First-principles data

trigonal TaSiC₂ (space group P3m1, trigonal); PET-OMat-S (machine-learned potential); formation energy 0.0 eV per atom
SrHfTe6, sheet; AM05; formation energy -0.6 eV per atom
rock-salt GaAs (space group Fm-3m); GGA-PBE; formation energy 0.0 eV per atom; vs expt.: GaAs (zincblende, F-43m): formation enthalpy -74 kJ/mol
trigonal In₂Al₄N₃Sb₃ (space group P3m1, trigonal); r²SCAN+rVV10; formation energy -0.3 eV per atom